compound	space group	system	functional	remark	result
monoclinic Hf0.25Zr0.75O2 (P21/c) with uncompensated O vacancies on 3.12% of O sites	-	zero stress, one Zr24Hf8O62 special quasirandom structure (SQS)	HSE06 on r2SCAN+rVV10 geometries	not checked against measurements	calculated Eg (counting any defect levels) 1.58 eV
rutile-type TiO2	-	coherent (001) epitaxy on WO2, no misfit relaxation, film symmetry I-4	HSE06 on r2SCAN+rVV10 geometries	not checked against measurements	calculated Eg 3.96 eV
tolbachite (copper(II) chloride)	C2/m, #12	-	optB88-vdW//rev-vdW-DF2	open d shells are described poorly without a U; on a k-mesh that can miss the band edges	calculated Eg 0.07 eV
O-deficient, Mg-doped monoclinic HfO2 (P21/c), 3.12% of cation sites holding Mg and 1.56% of O sites empty for charge neutrality	-	epitaxially strained to the (111) plane of the polar phase at -3% biaxial strain, in its own lowest-energy orientation, single Hf31MgO63 SQS	HSE06 on r2SCAN+rVV10 geometries	not checked against measurements; the monoclinic phase is strongly distorted	calculated Eg (counting any defect levels) 5.71 eV
wurtzite GaN alloyed with In at 8.33% of the cation sites	-	(0001) film, in-plane biaxial strain -1%, a single quasi-random Ga44In4N48 configuration	DFT-LDA	the same calculation in HSE06 missed its lab check	calculated Eg (counting any defect levels) 1.84 eV
parallel-stacked SnSe2 (top)/GaSe (bottom) bilayer in the AbbA CaB configuration	-	site letters run upward, cations lowercase and anions uppercase, layers constrained to equal in-plane lattice constants	r2SCAN+rVV10	not checked against measurements	calculated Eg 0.70 eV
P42/nmc-phase HfO2 whose cation sites are 6.25% Y and whose O sites are 1.56% vacant, the vacancies compensating the dopant	-	epitaxially strained to the (001) plane of the polar phase at -3% biaxial strain, in its own lowest-energy orientation, single Hf30Y2O63 SQS	r2SCAN meta-GGA	not checked against measurements	calculated Eg (counting any defect levels) 4.60 eV
wurtzite AlN alloyed with Lu at 50% of the cation sites	-	zero stress, one Al24Lu24N48 special quasirandom structure (SQS)	HSE06 hybrid DFT	this method missed its lab check	calculated Eg (counting any defect levels) 3.80 eV
wurtzite ZnO with Be on 25% of the cation sites	-	(0001) film at -2% biaxial strain, one quasi-random Zn36Be12O48 cell	DFT-LDA	the same calculation in HSE06 missed its lab check	calculated Eg (counting any defect levels) 1.68 eV
tetragonal P42/nmc phase of ZrO2 with 6.25% of its cations replaced by La, one adjacent cation plane after another along the c axis of the polar phase, and 1.56% of its O atoms removed for charge neutrality	-	unstrained Zr30La2O63 supercell	r2SCAN+rVV10	not checked against measurements	calculated Eg (counting any defect levels) 4.42 eV
TiO2:Zr (rutile, 1 Zr_Ti in 8 f.u.)	-	biaxially strained (001) film, ε = +2%, space group C2	DD-PBE0 on r2SCAN+rVV10 geometries	not checked against measurements	calculated Eg 3.37 eV
polar orthorhombic Hf0.5Zr0.5O2 whose cation sites are 12.5% Al and 6.25% Ce, with 3.12% of the O sites vacant to compensate	-	zero stress, one Hf13Zr13Al4Ce2O62 special quasirandom structure (SQS)	HSE06 hybrid DFT	not checked against measurements; the polar phase is strongly distorted	calculated Eg (counting any defect levels) 3.64 eV
anatase TiO2 with 1 Pb for Ti and 1 O vacancy in 16 formula units	-	lowest arrangement found, stress-free, space group Pm	HSE06 on r2SCAN+rVV10 geometries	not checked against measurements	calculated Eg 3.24 eV
P42/nmc-phase HfO2 whose cation sites are 12.5% Er and whose O sites are 3.12% vacant, the vacancies compensating the dopant	-	zero stress, one Hf28Er4O62 special quasirandom structure (SQS)	r2SCAN meta-GGA	not checked against measurements; the tetragonal cell is distorted, and is tetragonal only on average; 4f levels left out	calculated Eg (counting any defect levels) 4.90 eV
O-deficient, Al-doped monoclinic Hf0.5Zr0.5O2 (P21/c), 6.25% of cation sites holding Al and 1.56% of O sites empty for charge neutrality	-	zero stress, one Hf15Zr15Al2O63 special quasirandom structure (SQS)	HSE06 hybrid DFT	not checked against measurements	calculated Eg (counting any defect levels) 5.45 eV
scandium-doped bulk GaN in the graphite-like hexagonal phase (sheets held planar, 50% doping on a cation basis, dopants filling neighboring sheets one by one)	-	unstrained Ga24Sc24N48 supercell	HSE06 on r2SCAN+rVV10 geometries	this method missed its lab check	calculated Eg (counting any defect levels) 3.18 eV
polar Pca2₁ ZrO2 containing Ba on 6.25% of cation sites together with compensating O-site vacancies on 3.12% of O sites	-	(111) film, in-plane biaxial strain 0%, a single quasi-random Zr30Ba2O62 configuration	r2SCAN meta-GGA	not checked against measurements	calculated Eg (counting any defect levels) 4.18 eV
magnesium and titanium co-doped zinc blende AlN, 25 at.% Mg and 25 at.% Ti on the cation sublattice	-	zero stress, one Al24Mg12Ti12N48 special quasirandom structure (SQS)	DFT (PBEsol)	the same calculation in HSE06 missed its lab check	calculated Eg (counting any defect levels) 1.17 eV
O-deficient, Dy-doped monoclinic HfO2 (P21/c), 6.25% of cation sites holding Dy and 1.56% of O sites empty for charge neutrality	-	zero stress, one Hf30Dy2O63 special quasirandom structure (SQS)	HSE06 on r2SCAN+rVV10 geometries	not checked against measurements; 4f levels left out	calculated Eg (counting any defect levels) 5.38 eV
tetragonal polymorph of ZrO2 (P42/nmc) with cerium replacing 6.25% of the host cations	-	epitaxially strained to the (001) plane of the polar phase at -3% biaxial strain, in its own lowest-energy orientation, single Zr30Ce2O64 SQS	HSE06 on r2SCAN+rVV10 geometries	not checked against measurements	calculated Eg (counting any defect levels) 4.33 eV
polar Pca2₁ HfO2 containing Ca on 3.12% of cation sites together with compensating O-site vacancies on 1.56% of O sites	-	(001) film, in-plane biaxial strain +1%, a single quasi-random Hf31CaO63 configuration	DFT-LDA	not checked against measurements	calculated Eg (counting any defect levels) 3.57 eV
5-layer stack of MoS2 in AbA CaC AbA BaB AcA stacking	-	atomic planes listed from the bottom, A/B/C for anions and a/b/c for cations	optB86b-vdW	not checked against measurements	calculated Eg 0.97 eV
GaN in the NaCl (B1) structure containing 12.5% lithium and 12.5% niobium on the metal sites	-	zero stress, one Ga36Li6Nb6N48 special quasirandom structure (SQS)	r2SCAN meta-GGA	the same calculation in HSE06 missed its lab check	calculated Eg (counting any defect levels) 1.68 eV
rutile TiO2 with 2 Y_Ti and 1 V_O per 8-f.u. cell	-	lowest-energy configuration found, (001) film under -2% biaxial strain, space group Imm2	HSE06 on r2SCAN+rVV10 geometries	not checked against measurements	calculated Eg 4.21 eV
wurtzite AlN alloyed with Lu at 8.33% of the cation sites	-	(0001) film, in-plane biaxial strain +1%, a single quasi-random Al44Lu4N48 configuration	HSE06 on r2SCAN+rVV10 geometries	this method missed its lab check	calculated Eg (counting any defect levels) 5.07 eV
Ca-Hf co-doped wurtzite Al0.75Sc0.25N with 2.08% Ca and 2.08% Hf on the cation sites	-	zero stress, one Al34Sc12HfCaN48 special quasirandom structure (SQS)	HSE06 on r2SCAN+rVV10 geometries	this method missed its lab check	calculated Eg (counting any defect levels) 4.69 eV
180-degree domain wall lying in (010) in ferroelectric Pca21 ZrO2	-	with the tetragonal pattern kept and the polar layers in register	r2SCAN+rVV10	not checked against measurements	calculated Eg (of a single domain, on the supercell's k-mesh) 4.41 eV; calculated Eg (with the walls, on the supercell's k-mesh) 4.41 eV; valence band edge relative to the single-domain value 0.02 eV; change in conduction band minimum from the single-domain value 0.03 eV
layered-hexagonal Al0.83Sc0.17N (constrained flat) with O at a 12.5% anion-site fraction and cation vacancies at a 4.17% cation-site fraction for charge balance	-	zero stress, one Al38Sc8N42O6 special quasirandom structure (SQS)	DFT (PBEsol)	the same calculation in HSE06 missed its lab check	calculated Eg (counting any defect levels) 2.48 eV
noncentrosymmetric orthorhombic Pca2₁ polymorph of Hf0.5Zr0.5O2	-	ε = +2% (biaxial), (111) film, Hf16Zr16O64 SQS supercell, uniform P reversal, spacer and polar layers trading places	HSE06 on r2SCAN+rVV10 geometries	another path to the same state is lower	calculated Eg (at the transition state) 6.24 eV
perovskite phase of KNbO3	-	(001)-oriented film under -1% biaxial strain, space group Cm	r2SCAN+rVV10	not checked against measurements; functionals give different space groups	calculated Eg 2.25 eV
AbA BaB configuration of single-layer MoSSe atop single-layer WSe2 with the S face of the S-Mo-Se sandwich in contact	-	site letters run upward, cations lowercase and anions uppercase, layers constrained to equal in-plane lattice constants	HSE06 on r2SCAN+rVV10 geometries	not checked against measurements	calculated Eg 0.94 eV
polar Pca2₁ ZrO2 containing Al on 6.25% of cation sites together with compensating O-site vacancies on 1.56% of O sites	-	epitaxially strained to the (111) plane of the polar phase at -1% biaxial strain, in its own lowest-energy orientation, single Zr30Al2O63 SQS	HSE06 on r2SCAN+rVV10 geometries	not checked against measurements; the best-oriented polar phase is strongly distorted	calculated Eg (counting any defect levels) 5.20 eV